First-principles data

According to PBEsol, a neutral native lead interstitial (Pb_i) in PbRuTeO6 in #149 (27-atom cell, from the pure elements) has an energy of formation of 0.75 eV. According to MACE-MPA-0 (machine-learned potential), KYSiSe4 in #4 has a formation energy per atom of -1.25 eV per atom.